Calculated properties

α-cristobalite SiO2(101) with 4.9 single silanols per nm², band of the Si-O stretch of OH bonded to Mo and Si (mixed with the bend of OH bonded to Si; motion of the slab's own bonds; 2 modes per cell) at the reacting site after the step Mo(CO)6 → Mo(CO)5* + CO, 1.6 nm² cell
functional: r²SCAN+rVV10
remark: such values missed their lab check in r2SCAN+rVV10; the product may have lower forms
harmonic wavenumber of the lowest mode in the band: 883 1/cm
position of the band's highest-lying mode in the harmonic approximation: 889 1/cm